Simulation summary

[r²SCAN+rVV10] substrate-free ZrO2 film 6 cation layers thick, cut parallel to the (101) plane of the tetragonal P42/nmc crystal, hkl for a 3.6 × 3.6 × 5.2 Å cell, adsorbate-free, 2 Zr → Lu substitution + 1 O vacancy per 45 Å² cell, Lu in cation layer 2 (surface = 1) (remark: not checked against measurements): mean change on doping in the bond vectors of cation layer 1, counted from the face near the dopants = 0.52 Å, mean change on doping in the bond vectors of cation layer 2, counted from the face near the dopants = 0.29 Å, mean change on doping in the bond vectors of cation layer 3, counted from the face near the dopants = 0.09 Å, mean change on doping in the bond vectors of cation layer 4, counted from the face near the dopants = 0.03 Å, mean change on doping in the bond vectors of cation layer 5, counted from the face near the dopants = 0.01 Å, mean change on doping in the bond vectors of cation layer 6, counted from the face near the dopants = 0.02 Å
[r²SCAN+rVV10] a free-standing (110) film of 6 cation layers cut from rutile (P42/mnm) TiO2, 2×1 cell, bare, doped with 1 Zr for Ti per 38 Å² cell, dopants in the second cation layer (remark: not checked against measurements): mean change on doping in the bond vectors of cation layer 1, counted from the face near the dopants = 0.03 Å, mean change on doping in the bond vectors of cation layer 2, counted from the face near the dopants = 0.08 Å, mean change on doping in the bond vectors of cation layer 3, counted from the face near the dopants = 0.01 Å, mean change on doping in the bond vectors of cation layer 4, counted from the face near the dopants = 0.01 Å, mean change on doping in the bond vectors of cation layer 5, counted from the face near the dopants = 0.00 Å, mean change on doping in the bond vectors of cation layer 6, counted from the face near the dopants = 0.00 Å
[r²SCAN+rVV10] unsupported (100) nanosheet comprising 6 cationic layers of orthorhombic Pca21-ZrO2, polarization ∥ c, clean 1 × 2 supercell (51 Å²), 1 Hf in place of Zr, outermost cation layer (remark: not checked against measurements; the doped film is only metastable): mean change on doping in the bond vectors of cation layer 1, counted from the face near the dopants = 0.03 Å, mean change on doping in the bond vectors of cation layer 2, counted from the face near the dopants = 0.01 Å, mean change on doping in the bond vectors of cation layer 3, counted from the face near the dopants = 0.00 Å, mean change on doping in the bond vectors of cation layer 4, counted from the face near the dopants = 0.00 Å, mean change on doping in the bond vectors of cation layer 5, counted from the face near the dopants = 0.00 Å, mean change on doping in the bond vectors of cation layer 6, counted from the face near the dopants = 0.00 Å
[r²SCAN+rVV10] vacuum-separated Hf0.5Zr0.5O2 (001) slab containing 6 cation layers and constructed from the monoclinic structure (space group P21/c), Hf and Zr in alternate planes, 2×1 cell, bare, doped with 1 La for Hf and 1 interstitial H per 53 Å² cell, dopants in the second cation layer at the face with the lower vacuum level before doping (remark: not checked against measurements; includes a move of the H to the surface): mean Δ bond vector, doped vs undoped, cation layer 1 from the face with the higher undoped vacuum level = 0.01 Å, mean Δ bond vector, doped vs undoped, cation layer 2 from the face with the higher undoped vacuum level = 0.01 Å, mean Δ bond vector, doped vs undoped, cation layer 3 from the face with the higher undoped vacuum level = 0.03 Å, mean Δ bond vector, doped vs undoped, cation layer 4 from the face with the higher undoped vacuum level = 0.10 Å, mean Δ bond vector, doped vs undoped, cation layer 5 from the face with the higher undoped vacuum level = 0.36 Å, mean Δ bond vector, doped vs undoped, cation layer 6 from the face with the higher undoped vacuum level = 0.31 Å
[r²SCAN+rVV10] substrate-free HfO2 film 6 cation layers thick, cut parallel to the (101) plane of the tetragonal P42/nmc crystal, indexed on a 3.6 × 3.6 × 5.2 Å cell, bare, doped with 1 La for Hf and 1 interstitial H per 45 Å² cell, dopants in the middle layers (remark: not checked against measurements; the doped film is only metastable): average bond-vector distortion on doping, cation layer 1 from the surface, two-face average = 0.06 Å, average bond-vector distortion on doping, cation layer 2 from the surface, two-face average = 0.11 Å, average bond-vector distortion on doping, cation layer 3 from the surface, two-face average = 0.26 Å
[r²SCAN+rVV10] unsupported (100) nanosheet comprising 6 cationic layers of orthorhombic Pca21-HfO2, polar axis along c, 1×2 supercell, clean surfaces, 2 In substituting for Hf in the second cation layer, 1 O vacancy, both per 51 Å² supercell (remark: not checked against measurements): mean change on doping in the bond vectors of cation layer 1, counted from the face near the dopants = 0.41 Å, mean change on doping in the bond vectors of cation layer 2, counted from the face near the dopants = 0.32 Å, mean change on doping in the bond vectors of cation layer 3, counted from the face near the dopants = 0.07 Å, mean change on doping in the bond vectors of cation layer 4, counted from the face near the dopants = 0.03 Å, mean change on doping in the bond vectors of cation layer 5, counted from the face near the dopants = 0.01 Å, mean change on doping in the bond vectors of cation layer 6, counted from the face near the dopants = 0.01 Å
[r²SCAN+rVV10] unsupported (001) nanosheet comprising 6 cationic layers of orthorhombic Pca21-ZrO2, c as the polar axis, per 1×2 cell of area 53 Å²: 2 Al replacing Zr in the innermost layers, 1 O missing, negative surface decorated with 2 H⁺ and positive surface with as many OH⁻ (remark: not checked against measurements; the doped film is only metastable): mean bond-vector displacement upon doping in cation plane 1, counted from the positive polarization face = 0.31 Å, mean bond-vector displacement upon doping in cation plane 2, counted from the positive polarization face = 0.43 Å, mean bond-vector displacement upon doping in cation plane 3, counted from the positive polarization face = 0.64 Å, mean bond-vector displacement upon doping in cation plane 4, counted from the positive polarization face = 0.13 Å, mean bond-vector displacement upon doping in cation plane 5, counted from the positive polarization face = 0.10 Å, mean bond-vector displacement upon doping in cation plane 6, counted from the positive polarization face = 0.04 Å
[r²SCAN+rVV10] unsupported (100) nanosheet comprising 6 cationic layers of orthorhombic Pca21-ZrO2, c-polar, 1×2 surface cell (51 Å²), clean faces, 2 Ga_Zr + 1 V_O, in the middle of the film (remark: not checked against measurements; the doped film is only metastable): average bond-vector distortion on doping, cation layer 1 from the surface, two-face average = 0.16 Å, average bond-vector distortion on doping, cation layer 2 from the surface, two-face average = 0.32 Å, average bond-vector distortion on doping, cation layer 3 from the surface, two-face average = 0.50 Å
[r²SCAN+rVV10] substrate-free ZrO2 film 6 cation layers thick, cut parallel to the (101) plane of the tetragonal P42/nmc crystal, Miller indices referred to a 3.6 × 3.6 × 5.2 Å cell, clean surfaces, 2 Sm substituting for Zr and 1 O vacancy per 45 Å² cell, dopants in the central layers (remark: not checked against measurements; the doped film is only metastable): average bond-vector distortion on doping, cation layer 1 from the surface, two-face average = 0.17 Å, average bond-vector distortion on doping, cation layer 2 from the surface, two-face average = 0.16 Å, average bond-vector distortion on doping, cation layer 3 from the surface, two-face average = 0.38 Å
[r²SCAN+rVV10] unsupported (111) nanosheet comprising 6 cationic layers of orthorhombic Pca21-HfO2, polar axis c, with 1 × (OH⁻ added on the positive face and H⁺ added on the negative face), doped with 1 Al for Hf and 1 interstitial H per 45 Å² cell, dopants in the outermost cation layer at the polarization's negative face (remark: not checked against measurements; includes a lasting rearrangement of the host): mean bond-vector displacement upon doping in cation plane 1, counted from the positive polarization face = 0.00 Å, mean bond-vector displacement upon doping in cation plane 2, counted from the positive polarization face = 0.00 Å, mean bond-vector displacement upon doping in cation plane 3, counted from the positive polarization face = 0.00 Å, mean bond-vector displacement upon doping in cation plane 4, counted from the positive polarization face = 0.02 Å, mean bond-vector displacement upon doping in cation plane 5, counted from the positive polarization face = 0.13 Å, mean bond-vector displacement upon doping in cation plane 6, counted from the positive polarization face = 0.76 Å
[r²SCAN+rVV10] a free-standing (001) film of 6 cation layers cut from monoclinic (P21/c) HfO2, 2×1 cell, bare, doped with 1 Ce for Hf per 53 Å² cell, dopants in the second cation layer (remark: not checked against measurements): mean change on doping in the bond vectors of cation layer 1, counted from the face near the dopants = 0.09 Å, mean change on doping in the bond vectors of cation layer 2, counted from the face near the dopants = 0.12 Å, mean change on doping in the bond vectors of cation layer 3, counted from the face near the dopants = 0.05 Å, mean change on doping in the bond vectors of cation layer 4, counted from the face near the dopants = 0.02 Å, mean change on doping in the bond vectors of cation layer 5, counted from the face near the dopants = 0.01 Å, mean change on doping in the bond vectors of cation layer 6, counted from the face near the dopants = 0.01 Å
[r²SCAN+rVV10] unsupported (001) nanosheet comprising 6 cationic layers of orthorhombic Pca21-HfO2, c as the polar axis, per 1×2 cell of area 52 Å²: 2 Dy replacing Hf in the innermost layers, 1 O missing, negative surface decorated with 2 H⁺ and positive surface with as many OH⁻ (remark: not checked against measurements; the doped film is only metastable): mean bond-vector displacement upon doping in cation plane 1, counted from the positive polarization face = 0.03 Å, mean bond-vector displacement upon doping in cation plane 2, counted from the positive polarization face = 0.05 Å, mean bond-vector displacement upon doping in cation plane 3, counted from the positive polarization face = 0.17 Å, mean bond-vector displacement upon doping in cation plane 4, counted from the positive polarization face = 0.34 Å, mean bond-vector displacement upon doping in cation plane 5, counted from the positive polarization face = 0.51 Å, mean bond-vector displacement upon doping in cation plane 6, counted from the positive polarization face = 0.49 Å
[r²SCAN+rVV10] unsupported (100) nanosheet comprising 6 cationic layers of orthorhombic Pca21-Hf0.5Zr0.5O2, polar axis c, Hf and Zr in alternate planes, 1×2 cell, bare, doped with 1 Ti for Hf per 51 Å² cell, dopants in the middle layers (remark: not checked against measurements; the doped film is only metastable): mean Δ bond vector, doped vs undoped, cation layer 1 from the face with the higher undoped vacuum level = 0.02 Å, mean Δ bond vector, doped vs undoped, cation layer 2 from the face with the higher undoped vacuum level = 0.04 Å, mean Δ bond vector, doped vs undoped, cation layer 3 from the face with the higher undoped vacuum level = 0.08 Å, mean Δ bond vector, doped vs undoped, cation layer 4 from the face with the higher undoped vacuum level = 0.34 Å, mean Δ bond vector, doped vs undoped, cation layer 5 from the face with the higher undoped vacuum level = 0.32 Å, mean Δ bond vector, doped vs undoped, cation layer 6 from the face with the higher undoped vacuum level = 0.36 Å